Simulation summary

| Compound | Symmetry | System | Theory | Result |
|---|---|---|---|---|
| Nb<sub>3</sub>WAl<sub>2</sub>C<sub>2</sub> | P3m1 | neutral nitrogen at an interstitial site, 32 atoms/cell | GGA-PBEsol | DOS near E<sub>F</sub> (about ±0.4 eV) 0.378 states/eV per atom |
| Ge2NbSb2V | P4mm | - | r2SCAN meta-GGA | DOS near E<sub>F</sub> (about ±0.4 eV) 0.272 states/eV per atom |
| WNiAl<sub>2</sub> | Fm-3m | manganese on the nickel site, 12.5% Mn-doped | r2SCAN meta-GGA | DOS near E<sub>F</sub> (about ±0.4 eV) 0.648 states/eV per atom; electron spin polarization in an energy window around E<sub>F</sub> -17.89 %; highest spin magnetic moment among all atomic sites 3.005 Bohr magnetons |
| CoNiSi4 | Pmmn | - | rSCAN | DOS near E<sub>F</sub> (about ±0.4 eV) 0.183 states/eV per atom |
| TiRh2Ni | P4/mmm | Cu substituting for Ni, 1 in 8 | BEEF-vdW | DOS near E<sub>F</sub> (about ±0.4 eV) 0.966 states/eV per atom |
| Sr<sub>3</sub>Au<sub>2</sub>Sn<sub>2</sub>Pb<sub>2</sub> | Cm | - | GGA-PBEsol | DOS near E<sub>F</sub> (about ±0.4 eV) 0.405 states/eV per atom; Hill shear modulus 21.57 GPa; modulus of elasticity (Hill average) 55.89 GPa; maximum phonon frequency at Γ (simulation cell) 161.6 cm⁻¹; enthalpy of mixing ΔH<sub>mix</sub> from the C2/m end members Sr<sub>3</sub>Au<sub>2</sub>Sn<sub>4</sub> and Sr<sub>3</sub>Au<sub>2</sub>Pb<sub>4</sub> 1.752 meV atom⁻¹; isotropic Poisson ratio (VRH) 0.296 |
| ZrMnGa5 | P4/mmm | - | SOGGA11 | DOS near E<sub>F</sub> (about ±0.4 eV) 0.585 states/eV per atom; highest spin magnetic moment among all atomic sites 0.002 Bohr magnetons |
| Rh<sub>3</sub>Co<sub>7</sub> | P-6m2 | nickel on the rhodium site (site 1 of 2), 11.1% Ni-doped | r2SCAN meta-GGA | DOS near E<sub>F</sub> (about ±0.4 eV) 0.769 states/eV per atom; electron spin polarization in an energy window around E<sub>F</sub> -56.68 %; net spin magnetic moment per cell 45 Bohr magnetons; highest spin magnetic moment among all atomic sites 2.066 Bohr magnetons |
| TaNb<sub>3</sub>Mo<sub>4</sub> | Pmmm | neutral niobium vacancy (site 1 of 2), 32 atoms/cell | SG4 | DOS near E<sub>F</sub> (about ±0.4 eV) 0.821 states/eV per atom |
| PtNi<sub>3</sub> | Cmmm | gallium on the platinum site, 1 of 8 replaced | GGA-PBEsol | DOS near E<sub>F</sub> (about ±0.4 eV) 1.457 states/eV per atom; electron spin polarization in an energy window around E<sub>F</sub> -50.56 %; net spin magnetic moment per cell 16.82 Bohr magnetons; highest spin magnetic moment among all atomic sites 0.730 Bohr magnetons |
| SrRu<sub>2</sub>Ga<sub>5</sub> | C2/m | - | HSE06 hybrid DFT | DOS near E<sub>F</sub> (about ±0.4 eV) 0.432 states/eV per atom |
| Zr<sub>2</sub>PtPdGa<sub>2</sub> | P-6m2 | neutral gallium vacancy (next to 3 Pt), 36 atoms/cell | HSE06 hybrid DFT | DOS near E<sub>F</sub> (about ±0.4 eV) 0.570 states/eV per atom |
| Nb<sub>3</sub>Si<sub>2</sub> | P4/mbm | manganese on the niobium site (6-fold site), 1 of 18 replaced | MVS | DOS near E<sub>F</sub> (about ±0.4 eV) 0.487 states/eV per atom; electron spin polarization in an energy window around E<sub>F</sub> 0.07 %; net spin magnetic moment per cell 4.428 Bohr magnetons; highest spin magnetic moment among all atomic sites 3.591 Bohr magnetons |
| Y<sub>4</sub>As<sub>3</sub>Te | P6<sub>3</sub>/mmc | iodine on the tellurium site, 1 of 6 replaced | r2SCAN+SOC | DOS near E<sub>F</sub> (about ±0.4 eV) 0.286 states/eV per atom |
| TaCo4Cu | F-43m | Fe substituting for Cu, 1 in 4 | HSE06 hybrid DFT | DOS near E<sub>F</sub> (about ±0.4 eV) 0.436 states/eV per atom; electron spin polarization in an energy window around E<sub>F</sub> -14.01 %; net spin magnetic moment per cell 29.78 Bohr magnetons; highest spin magnetic moment among all atomic sites 3.581 Bohr magnetons |
| Ta2AlC MAX phase | P63/mmc | Ti substituting for Ta, 1 in 16 | BEEF-vdW | DOS near E<sub>F</sub> (about ±0.4 eV) 0.315 states/eV per atom |